First-principles data

DFT (PBEsol) gives the (100) surface plane of SnCs2Cl4Br2 [I4/mmm] (15.0 Å film) an ionization energy of 6.92 eV.
DFT (PBEsol) predicts that MgAg2SnTeSe3 [Cm] has a volume of 28.1 Å³ per atom.
revTPSS predicts that the (100) surface plane of IrSiTe [P21/c] (11.5 Å film) (remark: doubtful: it includes the strain energy of another functional's geometry) has a surface energy of 0.91 J/m².
HISS predicts that the V_Mg^× defect in MgBa3O [Pm-3m] (40-atom cell) has a density of states within about 0.4 eV of the Fermi level of 0.698 states/eV per atom.
PBEsol+DMFT predicts that Nb2MnS4Se2 [P3m1] (remark: not the ground state) has a largest lasting moment of a d shell in the paramagnet of 2.867 μB and a largest instantaneous moment of a d shell of 3.178 μB.
vdW-DF-cx gives a (110)-oriented film of ZnRhRuTi (about 8 Å thick, with Ir for the outermost Rh) a density of states within about 0.2 eV of the Fermi level of 0.620 states/eV per atom.
PET-OMat-S (machine-learned potential) gives the (001) surface plane of AlAg [P21/m] (13.3 Å film) a surface energy of 0.86 J/m².
DFT (PBEsol) predicts that In substituting for Pb (site 2 of 2) in LiIrPb2O6 [R3] (1 in 8) has a density of states within about 0.4 eV of the Fermi level of 0.391 states/eV per atom.
AM05 gives the (110) surface of Co2NiAg [P4mm] (5.5 Å film) a density of states within about 0.2 eV of the Fermi level of 1.119 states/eV per atom, a spin polarisation near the Fermi level of -73.48 % and a largest spin moment on one atom of 1.836 μB.
HSE06 hybrid DFT gives the (101) surface plane of Zn3AuIr2 [P4/mmm] (11.6 Å film) a work function of 4.25 eV.
HSE06 hybrid DFT predicts that the V_O^× defect (site 1 of 2) in Zr8NO3 [C2/m] (36-atom cell) has a density of states within about 0.4 eV of the Fermi level of 0.335 states/eV per atom.
HSE12+SOC gives the (010) surface plane of PtY2Si [Amm2] (4.0 Å film) (remark: doubtful: this k-mesh is coarse for a metal) an ionization energy of 2.22 eV.